RhAl [Pm-3m], Ni on Rh's site at the antiphase boundary on (110), with a shift of 1/2[1-11], after sliding sideways from the ideal structure / RPBE on r2SCAN geometries (remark: not checked against measurements) / E_seg at the site nearest the fault plane, negative for binding: -0.399 eV
the reactant complex of the gas-phase abstraction Ru(chd)(CO)3 + Cl → Ru(cyclo[CH2CHCHCHCHCH])(CO)3 + HCl, doublet; chd: 1,3-cyclohexadiene / PW6B95-D3(BJ)//ωB97X-D3(BJ) (remark: not checked against measurements) / relative enthalpy ΔH at 298 K (isolated reactants taken as zero): -143.6 kJ mol⁻¹
m-Hf0.5Zr0.5O2 (111) slab in vacuum (P21/c, 5 cation layers), Hf and Zr in alternate planes, with 4 HF taken up on each face per 49 Å² cell / r2SCAN+rVV10 (remark: not checked against measurements; sensitive to the arrangement of H) / mean bond distance of H2O attached to 1 cation on the side with the higher vacuum level: 2.28 Å / average H2O Bader charge on the termination with the higher vacuum level (species bound to 1 cation): 0.06 e
activated complex in the gas-phase reaction between WCl5 and Si(OH)(OSiH3)3 yielding W(OH)Cl4 and SiCl(OSiH3)3, doublet path; second reactant: a molecular model of a lone silanol; surface modeled: silica / ωB97X-D3(BJ) / interatomic distance R(W-Cl) of the cleaving bond: 2.45 Å / Mayer bond index of the breaking W···Cl bond: 0.62 / interatomic distance R(Si-O) of the cleaving bond: 1.85 Å / Mayer bond index of the breaking Si···O bond: 0.78 / r(W–O) for the bond being formed: 2.05 Å / BO_Mayer(W–O) of the forming bond: 0.59
amorphous In-Ga-Zn-O (In:Ga:Zn = 3:1:2), In atom (bonded to 5 O at 2.06 to 2.25 Å), defect-free, quenched sample 5 / r2SCAN with semicore states (remark: such values missed their lab check, which had only other elements; a learned potential made the glass; the sign means little, as η is near 1) / indium-115 quadrupolar coupling C_Q: 287 MHz
underdense amorphous InGaZnO4 of density 4.75 g/cm³, O atom (bonded to 3 In and 1 Ga; to 2 In and 1 Ga without the defect; 3.36 Å from the defect) at an O vacancy (charge 0; the missing O was bonded to 3 In; nearest metals In at 1.9 Å, In at 2.1 Å, In at 2.4 Å, Ga at 3.3 Å and Ga at 3.6 Å) / r²SCAN (remark: such values missed their lab check; a learned potential made the glass) / oxygen-17 quadrupolar coupling C_Q: 3.58 MHz / quadrupolar asymmetry parameter η_Q: 0.79
bare (110) face of tungsten, tetrakis(tert-butoxo)hafnium adsorbed on a full inhibitor layer of pyridine (bound by pyridine → C5H4N* + ½ H2; 4.7 per nm²), 1.48 nm² cell, gas at 10 Pa / transition-state theory on rev-vdW-DF2//r2SCAN+rVV10 (remark: not checked against measurements; with estimated vibrations) / common logarithm of the fraction of sites occupied by the intact molecule at equilibrium at 250 °C, disregarding reactions: -10.3
amorphous In-Ga oxide (In:Ga = 3:1), O atom (bonded to 2 In and 1 Ga; 3.00 Å from the defect) at an O vacancy holding one H (charge -1; as H on metal; the missing O was bonded to 1 In and 2 Ga; nearest metals Ga at 1.8 Å, In at 2.0 Å, Ga at 2.7 Å, Ga at 3.0 Å and Ga at 3.5 Å) / r²SCAN (remark: such values missed their lab check; a learned potential made the glass; it may ionize in a larger cell; metals trap two of the electrons, and in HSE06 such forms are almost never as stable as charge +1; the sign means little, as η is near 1) / oxygen-17 quadrupolar coupling C_Q: 3.08 MHz / quadrupolar asymmetry parameter η_Q: 0.91
amorphous In-Ga-Zn-O (In:Ga:Zn = 5:1:3), O atom (bonded to 4 In; to 3 In without the defect; 3.73 Å from the defect) at an O vacancy holding one H (charge -1; as H on metal; the missing O was bonded to 3 In and 1 Zn; nearest metals In at 1.9 Å, Zn at 2.3 Å, In at 2.3 Å, In at 2.5 Å and In at 3.7 Å) / r²SCAN (remark: such values missed their lab check; a learned potential made the glass; it may ionize in a larger cell; metals trap two of the electrons, and in HSE06 such forms are almost never as stable as charge +1) / oxygen-17 quadrupolar coupling C_Q: 1.96 MHz / quadrupolar asymmetry parameter η_Q: 0.71
gas-phase DEA pathway of SbO(OH) with SbO⁻ as the ionic fragment and OH as the neutral fragment / r2SCAN-D4//ωB97X-D3(BJ) (remark: not checked against measurements) / E_th (thermochemical, 0 K): 1.99 eV
BPSG oxide with atomic ratios B/Si = 3/14 and P/Si = 2/14 (simulation cell Si28B6P4O75), reaction P=O + H2O → P(OH)-OH of one molecule with one P=O bond, at one 1.45 Å bond picked as typical, with the attacked P bonded to O at 1.45, O at 1.57, O at 1.57 and O at 1.58 Å, and the double bond's O to P at 1.45 Å, the 2nd of 2 such / transition-state theory on r2SCAN+rVV10 (remark: not checked against measurements; the glass is a bond-switching model; no tunnelling or back reaction) / base-10 logarithm of the ZPE-inclusive rate prefactor in s⁻¹ at 900 °C: 12.3
Bi-doped monoclinic ZrO2 (P21/c) with Bi on 6.25% of cation sites and charge-compensating vacancies on 1.56% of O sites, stress-free, one quasi-random Zr30Bi2O63 cell / HSE06 on r2SCAN+rVV10 geometries (remark: not checked against measurements) / E_HOMO − E_HOMO(polar Pca2_1 phase), anion-aligned: 0.06 eV / conduction band minimum relative to that of the polar Pca21 phase (aligned at the anions): -0.02 eV
gaseous 1,4-di-tert-butyl-1,4-diazabutadiene (tBu-dad), C atom (bonded to H, N and C; one of 2 alike), isolated molecule / RPBE ΔSCF on r2SCAN+rVV10 geometries / C 1s photoelectron peak position on a vacuum-referenced binding-energy scale calibrated with one experimental line: 290.97 eV / ΔE_B(C 1s) relative to C bound to 4 H in CH4(g): 0.13 eV
EtOH adsorbed on Si(111), with one CH3 on each top Si atom, coverage 0.87 per nm², intact / r2SCAN+rVV10 / shortest nonbonded O···H distance between adsorbate O and surface H: 2.59 Å
4H-SiC [P6_3mc], Mo atom occupying a Si lattice site, 4H polytype, charge +2, on the Si site with 4 C at 1.89 to 1.90 Å, atom: Mo with 4 C at 1.94 to 1.96 Å, part of the defect / r2SCAN ΔSCF (remark: such values missed their lab check, which had only other elements; less sure, as charge may have moved towards the hole) / Mo 3d XPS chemical shift vs. interstitial Mo (q = 0): 4.42 eV / final-state screening term in ΔE_B(Mo 3d) relative to Mo_i(q = 0): -0.37 eV
Si-Si bond oxidation by peracetic acid in water (Si cluster model Si(SiH3)2F-SiH3), 3 further explicit waters, etchant at 1 mol/L, multistep oxidation / ωB97M-V/SMD//B3LYP-D4 (remark: this method missed its lab check) / electronic energy of the pre-reaction complex with respect to the separated reactants: -35.8 kJ mol⁻¹ / electronic energy of the first transition state (Si–O bond formation with 2 hydrogen transfers) with respect to the isolated reactants: -11.6 kJ mol⁻¹ / electronic energy of the adduct intermediate relative to the separated reactants: -13.9 kJ mol⁻¹ / electronic energy of the second transition state relative to the separated reactants (Si-O forms, Si-Si breaks, O-O breaks and 2 H transfers): 24.6 kJ/mol / ΔE_elec of the product complex vs. separated reactants: -566.8 kJ mol⁻¹